Computed values

Calculations on interstitial Rh in diamond cubic Si [Fd-3m] (charge 0, spin 1/2, about C2v symmetry, nucleus: Si with 4 Si at 2.35 to 2.36 Å, 4.44 Å from the atom with the most spin, mean of 4 alike) with HSE06 (remark: sensitive to the k-mesh) yield a spin density integrated over the atom's Voronoi cell of 0.013 electrons, a net s-electron spin within the atom's projector augmented-wave sphere of 0.002 electrons and an atomic p spin population ρ_p (PAW sphere) of 0.005 electrons. Calculations on an O vacancy near the interface of amorphous HfO2 on amorphous InGa3Zn2O8 (1.0 Å into the amorphous HfO2 from interface 1, total charge 0, reaction: the O vacancy + H2 → 2 H on its cations) with HSE06 (remark: one path at one site in one model; the H2 is bound to the site; an end point may not be fully relaxed; more than one step, with one saddle converged; not checked against measurements) yield a saddle-point energy relative to the neutral site and H2 at infinite separation of 0.19 eV. Calculations on interstitial H next to interstitial H in β-Si3N4 [P63/m] (charge 0) with r2SCAN yield a N Bader charge averaged over 3 atoms located 2.5 Å from the center of the defect of -2.31 e, a Si Bader charge averaged over 3 atoms located 2.7 Å from the center of the defect of 3.08 e, a N Bader charge averaged over 6 atoms located 2.8 Å from the center of the defect of -2.31 e, a Si Bader charge averaged over 2 atoms located 3.1 Å from the center of the defect of 3.08 e and a Bader effective charge of an individual Si atom at a distance of 3.9 Å from the defect center of 3.08 e. With PBEsol on r2SCAN+rVV10 geometries, we obtain for an unsupported 6-cation-layer HfO2 (100) slab cleaved from the monoclinic P21/c phase (with 2 HCl taken up on each face per 27 Å² cell) (remark: not checked against measurements; sensitive to the arrangement of H) a magnitude of the vacuum-level offset between the two faces of 0.00 eV.